Computed values

Ni$_3$Pd$_3$FeMn in Pmmm, pressure: 1.5 GPa by PBEsol => net spin moment 1.2 Bohr magnetons per atom
SnMn$_2$S$_4$ in Cmmm, +2.4% (001) biaxial strain by PBE => max. atomic spin moment m$_s$ 4.036 μ_B
CuK$_5$Sb$_2$ in R-3m, +2.4% (0001) biaxial strain by PBEsol => effective mass of electrons 0.18 m₀
K2Au2Zr2PN3 in Fmm2 by PBEsol (remark: doubtful) => effective mass of electrons 0.23 m₀